Computed values

Compound, Space group, Case, Theory, Remark, Formation energy E_f [eV]
SrAlGeH, P3m1, "neutral Sr vacancy, 36-atom cell, from the pure elements", PBEsol, -, 4.43
ordered PbS0.5Se0.5, R-3m, "neutral Vac_S center, 28-atom supercell, elemental reference states", PBE, doubtful, 1.78
ordered Ge0.7Si0.3, R3m, "neutral Vac_Ge center (site 3 of 7), supercell of 30 atoms, under germanium-rich conditions", AM05, doubtful, 2.38
FeSi-type chromium monosilicide, -, "neutral H_i center, supercell of 32 atoms, under silicon-rich conditions", PBEsol, -, -0.01
Cd5S3SeTe, Cm, "neutral Vac_Cd center (site 4 of 5), 30-atom supercell, elemental reference states", PBEsol, -, 3.49
ordered Ge0.25Si0.75O2, Cmmm, "neutral Ge_Si center (site 1 of 2), 24-atom supercell, elemental reference states", PBEsol, doubtful: it includes the strain energy of another functional's geometry, 3.48
ordered NbAs0.5P0.5, Imm2, "neutral Vac_As center, biaxial ε_∥ = +2% on (001) ≡ {001}_tet, 36 atoms/cell, μ_i from the pure elements", PBE, -, 3.95
SiTiY, P4/nmm, "neutral Vac_Si center, 24-atom supercell, elemental reference states", MACE-MPA-0 (machine-learned potential), -, 3.29
S3Se3Sn2Ti, P3m1, "neutral Vac_Sn center (site 1 of 2), 36-atom supercell, elemental reference states", PBE+D3(BJ), -, 2.95
CoNiSi4, P4/mmm, "neutral Vac_Co center, biaxially strained by -2% in the (001) plane, supercell of 24 atoms, pure-element chemical potentials", RPBE, doubtful: it includes the strain energy of another functional's geometry, 2.42
ordered Cd0.25Zn0.75O, P3m1, "neutral Vac_O center (site 2 of 4), 32-atom supercell, elemental reference states", r2SCAN, -, 4.29
tetrarooseveltite (bismuth orthoarsenate), -, "neutral Cu_i center, 24-atom supercell, elemental reference states", WC, doubtful: it includes the strain energy of another functional's geometry, 3.30
Ni4P4SrZr, C2/m, "neutral Vac_P center (site 1 of 2), 30-atom supercell, elemental reference states", PBEsol, -, 2.59
ordered Hf0.5Zr0.5N, P-6m2, "neutral Vac_Zr center, 36-atom supercell, elemental reference states", PBE, -, 3.75
BBaF2InO3, P-62c, "neutral Vac_In center, 48-atom supercell, elemental reference states", MACE-MPA-0 (machine-learned potential), -, 4.48
cubic gallium monophosphide, -, "neutral Vac_Ga center, supercell of 32 atoms, under gallium-rich conditions", PBEsol, -, 4.40
Ge2PbSi, P3m1, "neutral Pb_Ge center (next to 3 Ge and 1 Si), 36-atom supercell, elemental reference states", r2SCAN+SOC, doubtful: it includes the strain energy of another functional's geometry, 0.48
ordered Sn0.75Ge0.25O2, Pmmm, "neutral Vac_O center (site 3 of 4), 24-atom supercell, elemental reference states", LAK, doubtful: it includes the strain energy of another functional's geometry, 4.94
SrIrP, P213, "neutral P vacancy, 24-atom cell, from the pure elements", PBEsol, -, 4.53
Ga3O6Sc, R3, "neutral Vac_Ga center (site 3 of 3), 40-atom supercell, elemental reference states", PBE, -, 9.02
InGaAlSb3, Cm, "neutral Cu interstitial, 36-atom cell, from the pure elements", r2SCAN+D3(BJ)-ATM, doubtful: it includes the strain energy of another functional's geometry, 1.85
Cr2GaC MAX phase, P63/mmc, "neutral Ga vacancy, 32-atom cell, from the pure elements", r2SCAN, doubtful: it includes the strain energy of another functional's geometry, 1.72
MoS3TeW, P3m1, "neutral Vac_Te center, 24-atom supercell, elemental reference states", PBE+D3(BJ), -, 1.69
ordered HfTe1.5S1.5, -, "neutral Te_S center (site 3 of 3) in a sheet, +1% in-plane biaxial strain, 32-atom supercell, referenced to the pure elements", PBEsol, -, 0.90
Hf2S10SnZr2, P-3m1, "neutral Sn_Zr center, 45-atom supercell, elemental reference states", PBE+D3(BJ), -, 4.00
ordered In0.375Ga0.625Sb, Pm, "neutral Vac_Ga center (site 3 of 5), 32-atom supercell, elemental reference states", MACE-MPA-0 (machine-learned potential), -, 1.26
Ge4SSnTe4, Cm, "neutral Vac_Te center (site 1 of 4), 30-atom supercell, elemental reference states", PBEsol, doubtful: it includes the strain energy of another functional's geometry, 1.95
MgS6Zn5, Cm, "neutral Vac_S center (site 1 of 6), 36-atom supercell, elemental reference states", PBE+D3, doubtful: it includes the strain energy of another functional's geometry, 4.10
C3Hf3NTi, R3m, "neutral Vac_C center (site 2 of 3), 32-atom supercell, elemental reference states", SevenNet-0 (machine-learned potential), -, 1.38
ordered Hf0.6Zr0.4N, R-3m, "neutral Vac_N center (next to 6 Hf), 30-atom supercell, elemental reference states", MACE-MPA-0 (machine-learned potential), -, 3.33
Sn2GeSi5, Cmm2, "neutral Ge-on-Sn antisite, 32-atom cell, from the pure elements", vdW-DF-cx, doubtful: it includes the strain energy of another functional's geometry, -0.31
BiSbSe2Te, -, "neutral Vac_Te center (next to 4 Bi and 2 Sb) in a sheet, 20-atom supercell, elemental reference states", vdW-DF-cx, doubtful: it includes the strain energy of another functional's geometry, 1.83